Simulation summary

With DFT-PBEsol, we obtain for zinc-blende ZnPo a shear modulus (VRH average) of 18.66 GPa, an aggregate Young's modulus Y (VRH) of 48.86 GPa, an elastic stiffness c11 of 58.55 GPa, an elastic stiffness c12 of 34.76 GPa, an elastic stiffness c44 of 25.24 GPa and a Poisson's ratio from the Hill-averaged bulk and shear moduli of 0.309.